Calculated properties

Interstitial Be in diamond cubic Si in Fd-3m (net spin 1 μB at charge +1 and 0 μB at charge 0, in a metastable form at charge 0) was studied in HISS (remark: such values missed their lab check), where its energy released on relaxing charge state +1 from the equilibrium geometry of charge state 0 to its own equals 0.05 eV, its electron–phonon coupling strength (Huang–Rhys factor) in charge state +1, from the geometry of charge state 0 equals 2.0, its effective phonon energy at charge +1, +1/0 configuration coordinate equals 27 meV, its energy released on relaxing charge state 0 from the equilibrium geometry of charge state +1 to its own equals 0.05 eV, its electron–phonon coupling strength (Huang–Rhys factor) in charge state 0, from the geometry of charge state +1 equals 1.8 and its effective phonon energy at charge 0, +1/0 configuration coordinate equals 25 meV. A Ga atom (with a share of the trapped electrons; neighbours O at 1.84, 1.97 and 2.02 Å; nearest metal Zn at 2.58 Å; 1.48 Å from the defect) at an O vacancy holding one H (charge -1; as H on metal; the missing O was bonded to 1 In and 2 Ga; nearest metals Ga at 1.5 Å, Zn at 1.6 Å, Zn at 2.3 Å, Ga at 2.5 Å and Ga at 3.0 Å) in amorphous InGaZnO4 was studied in r2SCAN meta-GGA (remark: such values missed their lab check; a learned potential made the glass; metals trap two of the electrons, and in HSE06 such forms are almost never as stable as charge +1), where its ⁷¹Ga QCC (C_Q) equals -29.6 MHz and its asymmetry parameter η of the electric field gradient tensor equals 0.56. the gas-phase dissociative ionization e⁻ + GeCl3(NHMe) → GeCl3⁺ + NHMe + 2 e⁻ was studied in ωB97M-V//ωB97X-D3(BJ) (remark: not checked against measurements), where its thermochemical onset at 0 K equals 11.77 eV. A surface O atom (bonded to Si, and to Zr of the adsorbate; accepting an H bond from O; 0.2 Å below the adsorbate-free surface's top heavy atom) beside reacted ZrCp(NMe2)3 (turned into C11H24N3Zr (with H from the slab, on O)) on am-SiO$_2$ with a surface OH concentration of 4.1 per nm² (coverage 0.69 per nm²) was studied in PBEsol ΔSCF on r²SCAN+rVV10 geometries (remark: its lab check passed, but had no case like this; one small patch, and a learned potential made the glass; the surface is metastable, as it has a lower form; other products may be lower), where its O 1s core-electron binding energy (CEBE) from the adsorbate-free substrate's vacuum level on a scale anchored to one measured line equals 536.25 eV and its O 1s CLS relative to the substrate component equals -1.91 eV. Within r²SCAN+rVV10, TaCl$_5$ adsorbed on the clean Ir(111) surface (coverage 0.98 per nm², intact) (remark: this method missed its lab check) is found to have an E$_{slab}$+ads − E$_{slab}$ − E$_{ads}$,free of -2.84 eV. Within transition-state theory on r²SCAN+rVV10, the etch step SF6(g) → F (on 1 Ti) + SF5 (on 1 O) (SF6 breaking its S-F bond) on bare anatase TiO2(101) (1.16 nm² cell) (remark: not checked against measurements) is found to have a log10 of the rate per empty site in s⁻¹ for gas-phase reactant at 1 Torr crossing the barrier at 25 °C of -32.5, a log10 of the rate per empty site in s⁻¹ for gas-phase reactant at 1 Torr crossing the barrier at 250 °C of -17.4, a log10 of the rate per empty site in s⁻¹ for gas-phase reactant at 1 Torr crossing the barrier at 600 °C of -9.1, a common logarithm of the elementary-step rate constant in s⁻¹ at 25 °C, referenced to the adsorbed state of -27.5, a common logarithm of the elementary-step rate constant in s⁻¹ at 250 °C, referenced to the adsorbed state of -10.2 and a common logarithm of the elementary-step rate constant in s⁻¹ at 600 °C, referenced to the adsorbed state of -1.0. an antiparallel bilayer of InSe in AbbA BaaB stacking (sites lettered from the bottom, anions in capitals) was studied in r²SCAN+rVV10 (remark: not checked against measurements), where its theoretical bandgap energy equals 1.55 eV. PF$_3$ on the Si-terminated (111) surface of CoSi$_2$ was studied in RPBE//rev-vdW-DF2 (remark: the same calculation in rev-vdW-DF2 missed its lab check on binding energies), where its harmonic Gibbs free energy of adsorption at 10 Pa and 200 °C equals 0.66 eV, its harmonic Gibbs free energy of adsorption at 10 Pa and 300 °C equals 0.92 eV and its harmonic Gibbs free energy of adsorption at 10 Pa and 400 °C equals 1.18 eV. Within DFT (PBEsol), La$_2$Ni$_3$ in Cmce (r2SCAN structure, axes a < c < b) is found to have an average Fermi velocity of 2.70 ×10⁵ m/s. the gas-phase oxidative addition Rh(C2H4)Cp + CH3OH → RhH(C2H4)(CH3O)Cp was studied in PBE0-D3(BJ)//ωB97X-D3(BJ) (remark: the same calculation in ωB97M-V missed its lab check on transition metals' reaction enthalpies), where its heat of reaction ΔH at 298 K equals -27.3 kJ/mol. aqueous [Ni(C2H4N4)(H2O)5]²⁺ (octahedral, triplet, ligand bound by 1 ring N, protonated at ring N; ligand, in any protonation state: 3-amino-1,2,4-triazole) was studied in B3LYP-D4/C-PCM with no outer waters, where its r(O–H) for the most positive H equals 0.972 Å, its zero-point energy (ZPE) equals 532.9 kJ/mol and its CN(Ni) equals 6. Within RPBE//rev-vdW-DF2, the PO(a) → O(a) + P(a) dissociation step on the Al/Co-terminated CoAl(110) facet is found to have an E$_{TS}$ − E$_{IS}$, with the adsorbed reactant as initial state of 0.50 eV. polar orthorhombic ZrO$_2$ (space group 29) with cation-site Sc at 6.25% and compensating O vacancies on 1.56% of the O sublattice ((001) film at -3% biaxial strain, one quasi-random Zr30Sc2O63 cell, uniform polarization reversal with the polar and spacer layers swapping roles) was studied in HSE06 on r²SCAN+rVV10 geometries (remark: not checked against measurements), where its ferroelectric switching barrier equals 38.2 meV per formula unit. the first transition state in the aqueous cleavage of the Ti-N bond of Ti(OH)3-NHTi(OH)3 (a cluster model of the oxidised surface of a nitride of Ti) by HCl (3 further explicit waters, etchant at 1 mol/L, its parts already together, a path on which the metal first binds the new group; at this point: Ti-Cl forms) was studied in B3LYP-D4/C-PCM, where its length of the Ti–N bond to the leaving group equals 2.146 Å, its imaginary frequency (absolute value) equals 133 cm-1, its bond-forming Ti–Cl distance equals 2.983 Å and its angle θ between the incipient bond and the bond to the leaving group (LG) equals 83 °. a free-standing (111) film of 5 cation layers cut from monoclinic (P21/c) HfO2 (with 1 NH3 taken up on each face per 49 Å² cell) was studied in one-shot HSE06 on r²SCAN+rVV10 orbitals and geometries (remark: not checked against measurements), where its surface energy σ (mean of both faces, relative to the crystal and free NH3 at 0 K) equals 0.90 J/m², its excess energy over the bulk monoclinic (P21/c) polymorph and free NH$_3$ molecules at 0 K equals 274.1 meV per cation and its ΔE per adsorbed NH$_3$ with respect to the clean film (negative when adsorption is favored) equals -1.356 eV. N on O's site in amorphous In-Ga-Zn oxide (In:Ga:Zn = 3:1:2) (at an O site originally bonded to In at 2.08 Å, In at 2.16 Å, In at 2.20 Å, In at 2.28 Å) was studied in HSE06 hybrid DFT (remark: a learned potential made the glass; not checked against measurements, and a related check on crystals missed; the RPA puts such levels lower in energy; one site in one model), where its E$_{CBM}$ - E(+/-) equals 1.11 eV.